According to r2SCAN+rVV10, InSc2N in P63/mmc (nonmagnetic calculation) has a ρ of 5.35 g/cm3, a cohesive energy per atom of 5.34 eV atom⁻¹ and a D(EF) of 0.537 per eV per atom.
According to r2SCAN+rVV10, In4PtSr in Cmcm has a ρ of 8.50 g/cm3, a formation energy with respect to competing phases of -9 meV/atom, a cohesive energy per atom of 3.72 eV atom⁻¹ and a D(EF) of 0.32 per eV per atom.
According to r2SCAN+rVV10, HfTi3 in P6/mmm has a ρ of 7.24 g/cm3, a formation energy with respect to competing phases of 8 meV/atom, a cohesive energy per atom of 5.36 eV atom⁻¹ and a D(EF) of 0.63 per eV per atom.
According to HSE06, BaPt5 in P6/mmm has a ρ of 16.03 g/cm3 and a formation energy with respect to competing phases of -71 meV/atom. In experiments on it, the density is 16.21 g/cm³ (CaCu5 type, X-ray density, X-ray powder diffraction).
At the r2SCAN+rVV10 level, ZrTaSe4 in P2/m shows a ρ of 6.86 g/cm3, a formation energy with respect to competing phases of 38 meV/atom, a cohesive energy per atom of 5.37 eV atom⁻¹ and a D(EF) of 0.36 per eV per atom.
At the r2SCAN+U level, V2NaO4 in C2/c shows a ρ of 3.77 g/cm3 and a formation energy with respect to competing phases of 37 meV/atom.
According to PBEsol, ScGe3 in Cmcm has a ρ of 6.08 g/cm3, a formation energy with respect to competing phases of 13 meV/atom and a D(EF) of 0.34 per eV per atom.
According to r²SCAN, Ga4SnSb2Se in I-42m has a ρ of 5.36 g/cm3, a formation energy with respect to competing phases of 44 meV/atom and a cohesive energy per atom of 3.03 eV atom⁻¹.
At the HSEsol level, ordered AgInTe0.875SeS0.125 in C2 shows a ρ of 5.92 g/cm3 and a formation energy with respect to competing phases of 14 meV/atom.
At the r²SCAN level, GaSiO3 in I41/a shows a ρ of 3.07 g/cm3, a formation energy with respect to competing phases of 133 meV/atom and a cohesive energy per atom of 5.59 eV atom⁻¹.
At the r2SCAN+rVV10 level, SnCu2K2Te4 in Ibam shows a ρ of 4.98 g/cm3, a formation energy with respect to competing phases of 45 meV/atom and a cohesive energy per atom of 3.16 eV atom⁻¹.
According to r²SCAN, L21 MnRu2Ge has a ρ of 10.28 g/cm3, a formation energy with respect to competing phases of -156 meV/atom, a cohesive energy per atom of 5.27 eV atom⁻¹ and a D(EF) of 0.52 per eV per atom.